First-principles data

- Ga2Ag2Ca (space group P4/nmm, no. 129), (100) facet, film thickness 6.4 Å: DFT-PBEsol (remark: doubtful) average DOS within approximately ±0.2 eV of the Fermi level 0.462 states/eV per atom
- Ga3ZnLa (space group I4mm, no. 107): EV93 average DOS within approximately ±0.4 eV of the Fermi level 0.275 states/eV per atom
- AlFe2 (space group I4/mmm, no. 139), (100) facet, film thickness 4.3 Å: DFT-r2SCAN average distance from each atom to its closest neighbor 2.465 Å, film thickness (nucleus to nucleus) 2.997 Å, minimum interatomic distance 2.412 Å
- Ge2Si (space group P31m, no. 157), neutral Vac_Si, 36 atoms per supercell: B3PW91 maximum spin magnetic moment on a single atom 0.188 Bohr magnetons
- SbSeCl, S_Cl in a sheet, substituted fraction x = 1/12: DFT-PBEsol substitution energy 1.57 eV
- Ca2Ni (space group Cmcm), (100) surface, 8.3 Å film: DFT-r2SCAN average DOS within approximately ±0.2 eV of the Fermi level 0.821 states/eV per atom
- Lu5Rh3 (space group P63/mcm), neutral Lu vacancy (3-fold site), 32-atom cell: DFT-PBEsol average DOS within approximately ±0.4 eV of the Fermi level 0.636 states/eV per atom
- Sr3AlO4F (space group I4/mcm), Ca substituting for Sr (10-fold site), 1 in 12: DFT-r2SCAN substitution energy 0.49 eV
- chalcopyrite SnZnP2 (space group I-42d, no. 122), Si_Zn, substituted fraction x = 1/8: DFT-HSE06 (remark: doubtful: it includes the strain energy of another functional's geometry) substitution energy 2.45 eV
- CaZrIr2 (space group P4/mmm), (110) surface, 6.8 Å film: r2SCAN+SOC average DOS within approximately ±0.2 eV of the Fermi level 0.654 states/eV per atom
- InSrB2O6 (space group R-3, no. 148), neutral Vac_Sr, 40-site supercell, all Δμ = 0 relative to the elemental phases: MACE-MPA-0 (machine-learned potential) defect formation enthalpy ΔHf 10.13 eV
- B5P2AsSb2 (space group C2, no. 5), (100) facet, film thickness 7.7 Å: DFT-PBEsol E_surf 1.81 J/m^2